Simulation summary

We ran LAK on Sr₂CrTaO₆ (No. 124) (remark: not the ground state; doubtful: it includes the strain energy of another functional's geometry) and found that its ΔE relative to the I4/m configuration is 32.75 meV atom⁻¹.